DFT-r2SCAN gives Ca₂RuGa₃ (space group No. 194) an imaginary part of the interband dielectric function at 3 eV of 13 and an imaginary part of the interband dielectric function at 5 eV of 7.0.

DFT-r2SCAN gives SrPdP₂O₇ (space group No. 74) a second-order elastic constant C44 of 46.0 GPa, a second-order elastic constant C55 of 26.3 GPa and a second-order elastic constant C66 of 19.2 GPa.

DFT-r2SCAN gives SrCo₄In₂Ge₄ (space group No. 121) a me* of 2.00 m₀.

DFT-r2SCAN gives AgVAsO₆ (space group No. 15) a second-order elastic constant C11 of 297 GPa, a second-order elastic constant C12 of 139 GPa, a second-order elastic constant C13 of 64.2 GPa, a second-order elastic constant C22 of 232 GPa, a second-order elastic constant C23 of 39.4 GPa and a second-order elastic constant C33 of 124 GPa.

r²SCAN+rVV10 predicts that C₄H₆HgN₈S₂ (space group No. 14) has an average atomic basin volume of mercury from Bader analysis of 23.1 Å3, an average atomic basin volume of carbon from Bader analysis of 8.1 Å3, an average atomic basin volume of nitrogen from Bader analysis of 12.5 Å3, an average atomic basin volume of hydrogen from Bader analysis of 6.0 Å3 and an average atomic basin volume of sulfur from Bader analysis of 25.3 Å3.

r²SCAN shifted to the HSE06 gap gives Ag₆MgF₈ (space group No. 148) a static refractive index n(0) of 1.82, a high-frequency dielectric constant of 3.31, a RI at 589 nm of 1.87, a Δn(λ → ∞) of 0.050, a 589 nm birefringence of 0.059 and an energy at which direct absorption first reaches 1 per micrometre of 2.72 eV.

DFT-r2SCAN predicts that SrCuPuO₅ (space group No. 15) has a density of states at the Fermi level with spin-orbit coupling of 0.08 per eV per atom.

DFT-r2SCAN gives TaNb₂Pd₈ (space group No. 12) a density of states at the Fermi level with spin-orbit coupling of 0.69 per eV per atom.

DFT-HSE06 gives CsScSnBr₆ (space group No. 149) a computed band gap of 3.65 eV.

DFT-r2SCAN gives Ra₄La₂RuSbO₁₂ (space group No. 166) a Vzz(La) of -0.176 ×10²¹ V/m², an electric field gradient asymmetry η at the lanthanum nucleus of 0.85, an abs(CQ) for La of 0.876 MHz, a La NQR frequency ν_NQR (highest line) of 0.173 MHz, a Vzz(Ru) of 0.159 ×10²¹ V/m² and an electric field gradient asymmetry η at the ruthenium nucleus of 0.36.

r²SCAN+rVV10 gives ReTeSCl₄ (space group No. 82) a minimum Re–S interatomic distance of 2.31 Å, a minimum Te–Cl interatomic distance of 2.35 Å and a minimum Re–Cl interatomic distance of 2.45 Å.

r²SCAN+rVV10 predicts that Ba₂Sb₃ (space group No. 14) has a B/G ratio of 1.80, a longitudinal speed of sound of 3.15 km/s, a transverse acoustic velocity of 1.78 km/s, an average speed of sound of 1.98 km/s, a ΘD of 176 K and a minimum phonon thermal conductivity of 0.33 W/m-K.